Calculated properties

Sc2C in P-3m1 was studied in TM, where its density of states within about 0.4 eV of the Fermi energy equals 0.797 states/eV per atom.
Within r²SCAN-L, a neutral Hf-on-Sc antisite (Hf_Sc) in ScHfMo4 in F-43m (cell size N_atoms = 24) is found to have a density of states within about 0.4 eV of the Fermi energy of 0.761 states/eV per atom.
Within r²SCAN, H at the O position (H_O) (next to 1 Cu) in dicalcium cuprate in Immm (16.7% H-doped) (remark: doubtful: the average over energy may be far from the value at the Fermi level itself, and can even change the other way) is found to have a density of states within about 0.4 eV of the Fermi energy of 0.243 states/eV per atom.
A neutral vacant Ga site (Va_Ga) (12-fold site) in ZrMnGa5 in P4/mmm (cell size N_atoms = 28) was studied in BEEF-vdW, where its density of states within about 0.4 eV of the Fermi energy equals 0.453 states/eV per atom, its spin polarization around the Fermi energy equals -26.51 %, its net spin magnetic moment per cell equals 7.668 Bohr magnetons and its largest atomic spin magnetic moment equals 2.193 Bohr magnetons.